the reaction Rh(hfac)* + O* → Rh* + CF3C(O)2CHC(CF3)O* on Rh(211), hfac: hexafluoroacetylacetonate | RPBE//rev-vdW-DF2 | activation barrier from the separately adsorbed reactants: 1.94 eV
Cl transfer from TiCpCl3* to AlH₂* to form TiCpCl2* and AlH₂Cl* on Al-terminated Al₃Ti(110) | optB88-vdW//rev-vdW-DF2 (remark: the same calculation in rev-vdW-DF2 missed its lab check; only an estimate, as no saddle converged) | activation barrier from the separately adsorbed reactants: 0.43 eV
the reaction CHCHCCHO* + O* → CHCHCCO* + OH* on Cu(111) | rev-vdW-DF2 (remark: this method missed its lab check) | activation barrier from the separately adsorbed reactants: 1.40 eV
the reaction Ti(CH3)2* + H* → Ti(CH3)* + CH4* on Si-terminated C49-TiSi2(021) (axes a < c < b) | r2SCAN+rVV10//rev-vdW-DF2 (remark: the same calculation in rev-vdW-DF2 missed its lab check; a bond is so stretched that an adsorbate may be little more than its pieces; the barrier may be far too high, as the path may not begin at the reactant's lowest pose; the path may not begin at the reactant's pose) | activation barrier from the separately adsorbed reactants: 1.25 eV
adsorbed Ru(CH₃)Cl(CO)₃ + adsorbed H → adsorbed RuCl(CO)₃ + adsorbed CH₄ on Al-terminated RuAl(100) | RPBE//rev-vdW-DF2 | activation barrier from the separately adsorbed reactants: 1.17 eV
surface step IrF₆* + Si* → IrF₅* + SiF* on the (111) face of iridium | RPBE//rev-vdW-DF2 | activation barrier from the separately adsorbed reactants: 0.75 eV
the reaction H2* + F* → HF* + H* on Ru(0001) precovered with 5.9 I per nm², 1.02 nm² cell | rev-vdW-DF2 (remark: this method missed its lab check on clean surfaces' barriers; the barrier may be too high, as the path starts above the reactants' lowest state) | activation barrier from the separately adsorbed reactants: 0.92 eV | reverse activation barrier from the separately adsorbed products: 0.67 eV | energy of the transition state less that on the clean surface, both relative to the gas: 0.48 eV
reaction ScCp2Cl* + Al* → ScCp2* + AlCl* on Al/Sc-terminated Al3Sc(111) | optB88-vdW//rev-vdW-DF2 (remark: the same calculation in rev-vdW-DF2 missed its lab check) | activation barrier from the separately adsorbed reactants: 0.47 eV
surface step CH₃CH₂OH* + Cl* → CH₃CH₂O* + HCl* on the (110) face of molybdenum | r2SCAN+rVV10//rev-vdW-DF2 (remark: the same calculation in rev-vdW-DF2 missed its lab check) | activation barrier from the separately adsorbed reactants: 1.36 eV
adsorbed Si₂H₆ + adsorbed Cl → adsorbed SiH₃SiH₂ + adsorbed HCl on Si-terminated NbSi₂(10-12) | optB88-vdW//rev-vdW-DF2 (remark: the same calculation in rev-vdW-DF2 missed its lab check) | activation barrier from the separately adsorbed reactants: 1.24 eV
the reaction dmap* + H2O* → Hdmap* + OH* on Ni(111), Hdmap: 1-dimethylamino-2-propanol, dmap: 1-dimethylamino-2-propoxide | RPBE//rev-vdW-DF2 | activation barrier from the separately adsorbed reactants: 0.47 eV
WF₆* + SiI₃* -> WF₅* + SiFI₃* on Si-terminated tetragonal WSi₂ (112) | RPBE//rev-vdW-DF2 (remark: DFT didn't follow the whole path; further bonds break past the saddle) | activation barrier from the separately adsorbed reactants: 1.17 eV